First-principles data

Compound; Space group; Method; Result
monoclinic Ba2CaO15Sr2Ti5; Pm; r²SCAN; "αh 3.36; polaron binding energy Ep (holes) 267 meV"
hexagonal Cu3O19Ta7; P63/m; r²SCAN; "αh 3.67; polaron binding energy Ep (holes) 259 meV; h⁺ polaron eff. mass 9.8 m₀"
orthorhombic In2Mo3O12; Pbcn; r²SCAN; αh 7.91
hexagonal Ba3O9Sc2Te; P63mc; r²SCAN; "αh 4.62; polaron binding energy Ep (holes) 263 meV; h⁺ polaron eff. mass 7.9 m₀"
rhombohedral Cu3Mg2O6Sb; R-3c; r²SCAN; "αh 2.38; polaron binding energy Ep (holes) 182 meV"
SrLu2O4; Pnma; r²SCAN; "αh 5.14; polaron binding energy Ep (holes) 358 meV"
orthorhombic Ba2InLaSe5; Cmc21; r²SCAN+rVV10 and r²SCAN; "αh 2.24; polaron binding energy Ep (holes) 48 meV; h⁺ polaron eff. mass 1.5 m₀"
Ca4(CN2)N2; Pnma; r²SCAN; αh 6.27
rhombohedral Mg2O6SbSc; R3; r²SCAN; "αh 5.45; polaron binding energy Ep (holes) 487 meV"
bromapatite (BrCa5O12P3); -; r²SCAN; αh 8.52
Zn4SeS3; R3m; r²SCAN; "αh 1.11; polaron binding energy Ep (holes) 44 meV; h⁺ polaron eff. mass 1.1 m₀"
Co4SnS8; F-43m; r²SCAN; "αh 0.144; polaron binding energy Ep (holes) 4.6 meV; h⁺ polaron eff. mass 3.4 m₀"